Calculated properties

SnCa2GeSe4 in P2/m, neutral vacant Se site (next to 3 Ca, 2 Ge and 1 Sn), 32-atom supercell, elemental reference states by r2SCAN+rVV10 (remark: doubtful: it includes the strain energy of another functional's geometry) => formation energy 3.16 eV